DFT results

formula & system & method & remark & result \\
\hline
cyclo-CCCHCH(O)CH_ads at the Rh(100) surface & - & r2SCAN+rVV10//rev-vdW-DF2 & the same calculation in rev-vdW-DF2 missed its lab check & formation energy E_f with respect to gaseous H2O, CH4 and H2 6.32 eV \\
cleavage of the Si–Si bond in the Si cluster model SiH(SiH3)2-SiH3 by aqueous HF2⁻ & 6 additional explicit H₂O, etchant at 1 mol L⁻¹, associative reaction path & ωB97M-V/SMD//B3LYP-D4 & this method missed its lab check; no saddle was found, so a constrained structure stands in for it & E_elec of the Si–Si cleavage transition state TS2 relative to the sum of the isolated reactant energies 83.5 kJ mol⁻¹ \\
a-In2O3 & O atom (of a hydroxyl; neighbours In at 2.19 Å (which has 6 O), In at 2.32 Å (6 O), In at 2.43 Å (7 O); H at 0.976 Å; 0.98 Å from the defect) at interstitial H (charge +1; as a hydroxyl; nearest metals In at 2.4 Å, In at 2.7 Å, In at 2.7 Å, In at 2.8 Å and In at 2.8 Å) & HSE06 ΔSCF on r2SCAN geometries & a learned potential made the glass; without the cell's charged background, about 0.2 eV higher per unit of positive charge & O 1s binding energy relative to the average for oxygen in the defect-free film 1.37 eV \\
isolated (110)-oriented GaN slab with 10 cation planes, cut from the F-43m zinc blende structure & planes indexed in a 4.5 × 4.5 × 4.5 Å lattice, (2×2) surface mesh, loading of 6 H2O/57 Å² on each face & PBEsol on r2SCAN+rVV10 geometries & not checked against measurements & 0 K formation energy E_form relative to wurtzite bulk (P63mc) and H2O(g) -167.9 meV per cation; energy of the crystal that it was cut from relative to the bulk wurtzite (P63mc) phase 11.9 meV per cation \\